First-principles data

compound	symmetry	functional	result
Au1 S1 Se2 Sn4	P2/m	r2SCAN+rVV10	nearest-neighbour Au–Sn distance 2.80 Å; nearest-neighbour Sn–S distance 2.84 Å; nearest-neighbour Sn–Se distance 2.95 Å
Al1 La16 Mg3 Ni4	R3m	r2SCAN meta-GGA	nearest-neighbour La–Ni distance 2.89 Å; nearest-neighbour spacing d(Mg–Mg) 3.07 Å; nearest-neighbour Mg–Al distance 3.11 Å; nearest-neighbour La–Al distance 3.36 Å; nearest-neighbour La–Mg distance 3.49 Å
Ca1 Pt4 Sc3	P4/mmm	r2SCAN meta-GGA	nearest-neighbour Sc–Pt distance 2.74 Å; nearest-neighbour Ca–Pt distance 3.13 Å
Au1 Ge2 Se2	C2/m	r2SCAN+rVV10	nearest-neighbour Ge–Se distance 2.39 Å; nearest-neighbour Au–Ge distance 2.50 Å
Cu2 Nb1 Zr3	P4/mmm	r2SCAN meta-GGA	nearest-neighbour Zr–Cu distance 2.83 Å; nearest-neighbour Zr–Nb distance 2.94 Å
InSnCl3	R3c	r2SCAN+rVV10	nearest-neighbour Sn–Cl distance 2.61 Å; nearest-neighbour In–Cl distance 3.07 Å
Au1 Ir4 La2 Sn3	P-4m2	r2SCAN meta-GGA	nearest-neighbour Ir–Sn distance 2.59 Å; nearest-neighbour Ir–Au distance 2.71 Å; nearest-neighbour La–Ir distance 3.30 Å
Au3 Sr1	Pmmm	r2SCAN meta-GGA	nearest-neighbour spacing d(Au–Au) 2.66 Å; nearest-neighbour Sr–Au distance 3.33 Å
Y5Ga2Sb	I4/mcm	r2SCAN meta-GGA	nearest-neighbour Y–Ga distance 2.92 Å; nearest-neighbour Y–Sb distance 3.25 Å
Fe3 Ga2 La1	P6/mmm	r2SCAN meta-GGA	nearest-neighbour spacing d(Fe–Fe) 2.53 Å; nearest-neighbour Fe–Ga distance 2.54 Å; nearest-neighbour La–Fe distance 2.79 Å; nearest-neighbour La–Ga distance 3.13 Å
As1 Ga1 Sb1 Sr2	P2<sub>1</sub>/m	r2SCAN+rVV10	nearest-neighbour Ga–As distance 2.37 Å; nearest-neighbour Ga–Sb distance 2.70 Å; nearest-neighbour Sr–As distance 2.99 Å
Pu1 Se4 Sr1 Tl2	P2/m	r2SCAN+rVV10	nearest-neighbour Pu–Se distance 2.80 Å; nearest-neighbour Sr–Se distance 3.06 Å; nearest-neighbour Tl–Se distance 3.20 Å
Cs2 F6 Tl1	Fm-3m	r2SCAN meta-GGA	nearest-neighbour Tl–F distance 2.11 Å; nearest-neighbour Cs–F distance 3.25 Å
As2 Mn1 V1	P-3m1	r2SCAN meta-GGA	nearest-neighbour Mn–As distance 2.55 Å; nearest-neighbour V–As distance 2.56 Å
La2MgCo2	Immm	r2SCAN meta-GGA	nearest-neighbour spacing d(Co–Co) 2.24 Å; nearest-neighbour Mg–Co distance 2.86 Å; nearest-neighbour La–Co distance 3.07 Å
Hf1 Ir3 Zn2	Cmmm	r2SCAN meta-GGA	nearest-neighbour Ir–Zn distance 2.62 Å; nearest-neighbour Hf–Ir distance 2.67 Å